Simulation summary

With GGA-PBEsol, we obtain for In2Ga2P3As in P3m1 a ΔEf of -0.24 eV atom⁻¹.